First-principles data

## SnNbF₆ (C2/m)
r2SCAN results
DOS effective mass m_d* of the conduction band: 3.4 mₑ
conduction band effective density of states N_c at room temperature: 1.6e+20 cm^-3
separation between the lowest conduction band and the next one of the same spin: 0.02 eV
absolute energy difference between the majority- and minority-spin conduction band edges: 0.41 eV
hole effective mass: 5.7 mₑ
density of states effective mass of holes: 3.2 mₑ

## Pb₃Po₂I₂ (C2/m)
r2SCAN+rVV10 results
DOS effective mass m_d* of the conduction band: 0.42 mₑ
conduction band effective density of states N_c at room temperature: 6.8e+18 cm^-3
energy offset of the second conduction band from the first: 0.47 eV
hole effective mass: 0.19 mₑ
density of states effective mass of holes: 0.38 mₑ
effective density of states at the valence band edge at room temperature: 5.8e+18 cm^-3

## Li4FeAlO6 (C2)
r2SCAN+U results
DOS effective mass m_d* of the conduction band: 17 mₑ
conduction band effective density of states N_c at room temperature: 1.8e+21 cm^-3
separation between the lowest conduction band and the next one of the same spin: 0.03 eV
hole effective mass: 2.3 mₑ
density of states effective mass of holes: 2.8 mₑ
effective density of states at the valence band edge at room temperature: 1.2e+20 cm^-3

## Sm3(BO3)S3 (P-1)
r2SCAN results
DOS effective mass m_d* of the conduction band: 1.0 mₑ
conduction band effective density of states N_c at room temperature: 2.5e+19 cm^-3
energy offset of the second conduction band from the first: 0.46 eV
hole effective mass: 1.1 mₑ
density of states effective mass of holes: 1.0 mₑ
effective density of states at the valence band edge at room temperature: 2.6e+19 cm^-3

## La₂BiCuSe₅ (Cmc2₁)
r2SCAN+rVV10 results
DOS effective mass m_d* of the conduction band: 0.66 mₑ
conduction band effective density of states N_c at room temperature: 1.3e+19 cm^-3
energy offset of the second conduction band from the first: 0.20 eV
hole effective mass: 1.0 mₑ
density of states effective mass of holes: 1.6 mₑ
effective density of states at the valence band edge at room temperature: 5.2e+19 cm^-3

## ScAlV₂O₆ (P1)
r2SCAN+U results
DOS effective mass m_d* of the conduction band: 8.1 mₑ
conduction band effective density of states N_c at room temperature: 5.7e+20 cm^-3
separation between the lowest conduction band and the next one of the same spin: 0.19 eV
absolute energy difference between the majority- and minority-spin conduction band edges: 0.95 eV
hole effective mass: 6.1 mₑ
density of states effective mass of holes: 7.9 mₑ

## IrTe2Br (R3m)
r2SCAN+rVV10 results
DOS effective mass m_d* of the conduction band: 2.2 mₑ
conduction band effective density of states N_c at room temperature: 8e+19 cm^-3
energy offset of the second conduction band from the first: 2.06 eV
hole effective mass: 1.5 mₑ
density of states effective mass of holes: 2.9 mₑ
effective density of states at the valence band edge at room temperature: 1.2e+20 cm^-3

## Na₂CaGeCl₆ (R3)
r2SCAN+rVV10 results
DOS effective mass m_d* of the conduction band: 9.4 mₑ
conduction band effective density of states N_c at room temperature: 7.3e+20 cm^-3
energy offset of the second conduction band from the first: 0.02 eV
hole effective mass: 4.9 mₑ
density of states effective mass of holes: 4.5 mₑ
effective density of states at the valence band edge at room temperature: 2.4e+20 cm^-3

## BaRh2(SeO3)4 (P2/c)
r2SCAN results
DOS effective mass m_d* of the conduction band: 2.9 mₑ
conduction band effective density of states N_c at room temperature: 1.3e+20 cm^-3
energy offset of the second conduction band from the first: 0.02 eV
hole effective mass: 5.7 mₑ
density of states effective mass of holes: 9.5 mₑ
effective density of states at the valence band edge at room temperature: 7.3e+20 cm^-3

## C₂₀H₃₀Se (C2)
r2SCAN+rVV10 results
DOS effective mass m_d* of the conduction band: 5.6 mₑ
conduction band effective density of states N_c at room temperature: 3.3e+20 cm^-3
energy offset of the second conduction band from the first: 0.16 eV
density of states effective mass of holes: 15 mₑ
effective density of states at the valence band edge at room temperature: 1.4e+21 cm^-3
valence-band separation E_v1 − E_v2: 0.27 eV

## LiEuGaF₆ (P-31c)
r2SCAN results
DOS effective mass m_d* of the conduction band: 0.34 mₑ
conduction band effective density of states N_c at room temperature: 5.1e+18 cm^-3
separation between the lowest conduction band and the next one of the same spin: 1.23 eV
absolute energy difference between the majority- and minority-spin conduction band edges: 0.22 eV
ΔE to next VB (same spin): 0.00 eV

## C₂H₈Mn₂N₂Se₂ (Pbca)
r2SCAN+rVV10 results
DOS effective mass m_d* of the conduction band: 10 mₑ
conduction band effective density of states N_c at room temperature: 8.4e+20 cm^-3
separation between the lowest conduction band and the next one of the same spin: 0.00 eV
hole effective mass: 3.0 mₑ
density of states effective mass of holes: 4.8 mₑ
effective density of states at the valence band edge at room temperature: 2.7e+20 cm^-3